DFT results

Calculations on an O atom (bonded to 1 Ga and 2 Zn; 3.20 Å from the defect) at an O vacancy (charge 0; the missing O was bonded to 2 Ga and 2 Zn; nearest metals Ga at 1.4 Å, Zn at 1.6 Å, Zn at 2.3 Å, Ga at 2.4 Å and Zn at 3.5 Å) in amorphous InGaZnO4 (a-InGaZnO4) with r²SCAN (remark: such values missed their lab check; a learned potential made the glass) yield a C_Q(¹⁷O) of 5.27 MHz and an asymmetry η_Q of the quadrupole coupling tensor of 0.41.